Q: What does DFT-PBEsol give for Cs2BaTe2 in Ibam (cell parameters taken from Cs2PbTe2)?
A: The electron effective mass is 1.35 electron masses.

Task: estimate the r²SCAN+D3(BJ) result for ReTiS4 in R3m (remark: doubtful: it includes the strain energy of another functional's geometry).
Answer: formation energy -0.93 eV per atom

Q: What does AM05 give for V2N in P42/mnm?
A: The calculated band gap is 0.00 eV.

Q: What does TASK give for KRuBi2O6 in R3?
A: The magnetic moment is 0.30 μB per atom.

Q: What does PET-OMat-S (machine-learned potential) give for Pb4SnSe3Te2 in R3m (-0.75% equibiaxial strain in (11-20))?
A: The volume is 31.4 Å³ per atom.

Q: What does DFT-r2SCAN give for KH2PO3Se in Cm (shear strain of +1.2% between the [100] and [010] directions)?
A: The electron effective mass is 0.44 electron masses.

Task: estimate the vdW-DF2 result for CaRuO4 in I4_1/amd (-3% equibiaxial strain in (001)).
Answer: magnetic moment 0.00 μB per atom

Task: estimate the DFT-r2SCAN result for LiMoPO in Pmma (-2.4% equibiaxial strain in (100)).
Answer: longest distance from P to its first shell of neighbours 2.494 Å and strain normal to the (100) plane 1.262 %

Task: estimate the DFT-r2SCAN result for Ir2Co7Ni in P3m1 (at 10 GPa).
Answer: magnetic moment 1.41 μB per atom

Q: What does GW (G0W0@PBE) give for AlBN2 in P-4m2?
A: The calculated smallest direct gap is 4.582 eV.

Task: estimate the r²SCAN+D3(BJ) result for NbPt4Se8Te2 in P3m1 (at 2 GPa).
Answer: lattice constant a 3.729 Å, lattice constant c 26.46 Å, density 9.174 g/cm³, mean distance to the nearest neighbour 2.553 Å, shortest distance from Pt to its first shell of neighbours 2.503 Å and longest distance from Pt to its first shell of neighbours 2.609 Å

Q: What does MACE-MPA-0 (machine-learned potential) give for Sr2RuAlO6 in Fm-3m (+2% equibiaxial strain in (001)) (remark: not the ground state)?
A: The energy relative to the unstrained cell is 7.172 meV/atom and the mean in-plane stress, positive in tension is 4.702 GPa.